Calculated properties

Crystal & System & Theory & Remark & Transition level above valence band of Ge (-1/-2) [eV] & Transition level above valence band of Ge (-2/-3) [eV] \\
\hline
germanium vacancy (V_Ge) in the vicinity of the Ge(001)-GeO$_{2}$ interface & depth 7.9 Å in Ge (interface 1), site coordinated by 4 Ge & TASK & one site in one model; not converged with the cell's size; the same calculation in HSE06 missed its lab check & 0.19 & 0.64 \\